Computed values

r²SCAN+U predicts that LiCoFeF6 in P321, trigonal has a magnetization M of 0.67 μB per atom.

HSE06 predicts that Na2ZrSi2O7 in P-1, triclinic has an E_f of -2.86 eV per atom.

r²SCAN+U predicts that TlPdCrF6 in F-43m, cubic has a magnetization M of 0.56 μB per atom.

PBE gives K3FeO4 in I-42m, tetragonal a theoretical minimum vertical gap between the valence and conduction bands of 0.61 eV.

r²SCAN+U predicts that Li2MnSiO4 in I-42m has a magnetization M of 0.00 μB per atom.

PBE with independent particles and HSE06's gap, where absorption reaches 1 per μm gives PrLuO3 in Cmcm, orthorhombic (gap: HSE06, wavelength: 589, thickness: 500) (remark: by direct transitions alone, 0.84 eV above the indirect gap) an absorption onset (α = 1 μm⁻¹) of 4.28 eV.

PBE predicts that DyPtGe in Pnma has an E_f of -1.13 eV per atom.

r²SCANh predicts that anticotunnite Li2S has a theoretical minimum vertical gap between the valence and conduction bands of 5.35 eV and a density ρ of 1.77 g/cm³. When Li2S (Fm-3m) is measured, the density is 1.7 g/cm³.

r²SCAN+U predicts that RbLi2NiF6 in P-1, triclinic has an E_f of -2.63 eV per atom.

r2SCAN predicts that PdHg2Pb2 in P4/mnc (no spin) has a density ρ of 11.99 g/cm³, a cohesive energy of 2.23 eV per atom and a total density of states (TDOS) at EF of 0.31 per eV per atom.

r2SCAN predicts that AgPdF3 in R-3c has a density ρ of 6.49 g/cm³ and a cohesive energy of 3.24 eV per atom.

r2SCAN gives Co5Pd in R32 a magnetization M of 1.60 μB per atom.

r2SCAN gives ScPd6Bi in Fm-3m, cubic a compression modulus of 151 GPa.

r²SCAN+rVV10 predicts that ordered Cs0.2Rb0.8Br in Cmcm, orthorhombic has a magnetization M of 0.00 μB per atom.

r²SCAN+U predicts that Li2Mn3O7 in C2/m, monoclinic has a magnetization M of 0.00 μB per atom.

r²SCAN+rVV10 gives As2TeSe2 in Cmc21, orthorhombic an E_f of -0.05 eV per atom.